| Compound | Space group | System | Theory | Result |
|---|---|---|---|---|
| MoReS2Se2 | - | sheet | revPBE | electronic DOS in a window of about ±0.2 eV centered on the Fermi energy 0.520 states/eV per atom |
| Hg₂ZnSe₂Te | Immm, No. 71 | - | PET-MAD-S 1.6 (machine-learned potential) | cell volume per atom 24 Å³ per atom |